At the WC level, Ba2Bi2O7 in Imma (remark: doubtful: it includes the strain energy of another functional's geometry) shows a formation energy from the elements of -1.67 eV/atom. At the r2SCAN meta-GGA level, tetragonal WPd3 in No. 139 (5 GPa) shows a DOS within ~0.2 eV of EF of 0.603 states/eV per atom and an avg. Fermi velocity vF of 4.255 10⁵ m/s. At the PET-OMAD-S (machine-learned potential) level, monoclinic Cu2HgSnS2Te2 in No. 5 shows a Debye temperature ΘD from the average sound velocity of 203.3 K. According to DFT (PBEsol), tetragonal ordered AgIn0.5Ga0.5Te2 in No. 121 has a GH of 15.29 GPa, an E_VRH of 41.36 GPa, a second-order elastic constant C11 of 58.97 GPa, a second-order elastic constant C12 of 40.30 GPa, a second-order elastic constant C13 of 40.72 GPa and a second-order elastic constant C33 of 60.43 GPa. According to MACE-MPA-0 (machine-learned potential), hexagonal TiHf4AlC2 in No. 187 (remark: without LO-TO splitting) has a highest-frequency Γ mode without LO–TO splitting of 462 1/cm. According to r2SCAN meta-GGA, monoclinic ordered Al1.5Ga0.5S2Se in No. 8 (constrained to the Al3InS4Se2 lattice) has a lowest zone-center optical phonon frequency (negative if imaginary) of 57.33 1/cm. At the DFT (PBEsol) level, In6As5Sb in P-4m2 shows a formation energy from the elements of -0.16 eV/atom. According to DFT (PBEsol), tetragonal NaBaSF in No. 129 has a static dielectric constant ε0 of 11.8.